Computed values

Within a calculation of effective masses (r²SCAN on HSE06's structure, without spin-orbit coupling), KLuO2 [R-3m] is found to have a m_h* along the lightest direction of 1.18 mₑ, a highest hole effective mass in any crystal direction of 11.78 mₑ, a VB1–VB2 splitting at the VBM of 0.00 eV, a minimum energy separation to the next conduction band for states near the CBM of 2.00 eV and a minimum splitting between the top two valence bands near the VBM of 0.00 eV.
KInO2 [R-3m] was studied in a calculation of effective masses (r²SCAN on HSE06's structure, without spin-orbit coupling), where its m_h* along the lightest direction equals 1.61 mₑ, its highest hole effective mass in any crystal direction equals 5.84 mₑ, its VB1–VB2 splitting at the VBM equals 0.15 eV, its minimum energy separation to the next conduction band for states near the CBM equals 3.66 eV and its minimum splitting between the top two valence bands near the VBM equals 0.00 eV.